Computed values

## β-Si3N4(0001) with 6.0 NH2 and 6.0 NH per nm², reaction Hf-N-H* + BCl3 → Hf-N-BCl2* + HCl (next cycle's ligand exchange; following N-H* + HfCl4 → N-HfCl3* + HCl and then N-HfCl3* + NH3 → N-HfCl2(NH2)* + HCl and then N-HfCl2(NH2)* + NH3 → N-HfCl(NH2)2* + HCl and then N-HfCl(NH2)2* + NH3 → N-Hf(NH2)3* + HCl; the grafted Hf is bonded to one N and two NH2 of the surface), 1.50 nm² cell
r2SCAN+rVV10 results
bond distance of the new B-N bond in the product state: 1.46 Å